DFT results

compound; space group; system; functional; remark; result
Si–N bond-breaking reaction between HF and Si(NHSiH3)(NH2)2-NH2 (silicon nitride in the cluster approximation) under aqueous conditions; -; 3 additional explicit water molecules, 1 M etchant, associative mechanism; ωB97M-V/SMD//B3LYP-D4; "this method missed its lab check; ωB97M-V's Si-N barriers are far below those from measured etch rates"; "Gibbs energy barrier at 25 °C (largest rise from the reactants or any minimum reached first) 14.2 kJ/mol; log10 of the Eyring rate per bond in s⁻¹ (25 °C, 1 mol/L of etchant) 10.3"
gas-phase dissociation SiHMe2Cl⁺ → SiMe2Cl + H⁺; -; -; ωB97M-V//ωB97X-D3(BJ); not checked against measurements; dissociation energy at 0 K 7.38 eV
rutile TiO2; P4_2/mnm; P_Ti; r²SCAN with HSE06 band edges + a polaron self-interaction correction; "the host's gap is unsure; this method missed its lab check"; "transition level above valence band (+1/0) 3.07 eV; transition level below conduction band (+1/0) 0.31 eV"
gas-phase dissociative electron attachment e⁻ + TiCl3(NEt2) → TiCl3⁻ + NEt2; -; -; PBE0-D3(BJ)//ωB97X-D3(BJ); not checked against measurements; thermochemical threshold energy at 0 K 0.97 eV
a 6-atom Rh cluster on Rh(111); -; lowest form found, unreacted with the surface; GGA-PBEsol; "the same calculation in r2SCAN+rVV10 missed its lab check; its magnetic state differs between methods"; "binding energy per atom against isolated adatoms (positive if bound) 0.89 eV; energy to detach one atom as an isolated adatom 1.38 eV; energy per atom relative to the bulk metal 0.83 eV; binding energy per atom against free atoms (positive if bound) 5.84 eV; energy to split into adsorbed clusters of 4 and 2 atoms 1.95 eV; energy to split into adsorbed clusters of 3 and 3 atoms 1.97 eV"
Si; -; nearest-neighbor V_Si–V_Si pair, net magnetization 1 μB (q = +1), 0 μB (q = 0); r²SCAN; "may be a broken-symmetry spin state; such values missed their lab check"; emission width at 0 K (electron capture at charge +1) 0.07 eV
LiRh3; Imm2; r2SCAN structure, axes a < c < b; r²SCAN with spin–orbit coupling; -; mean Fermi velocity 5.66 ×10⁵ m/s
an isolated pair of neutral W and Tl atoms; -; lowest electronic state found, relative to the separate atoms; scalar-relativistic PBE0; not checked against measurements; "interaction energy (0.45 Å apart) 7876.4 eV; interaction energy (0.5 Å apart) 5489.6 eV; interaction energy (0.6 Å apart) 2819.4 eV; interaction energy (0.7 Å apart) 1565.5 eV; interaction energy (0.8 Å apart) 908.7 eV; interaction energy (0.9 Å apart) 546.2 eV"